DFT results

crystal	symmetry	case	functional	result
SrCa3Fe2O6	Cm, #8	-	PBE+U	largest spin moment on one atom 3.680 μB
TiBiAl2O6	R3, #146	under +3% shear between [11-20] and [1-100]	DFT-PBEsol	largest spin moment on one atom 0.812 μB; energy relative to the unstrained cell 1.081 meV/atom; shear stress 2.271 GPa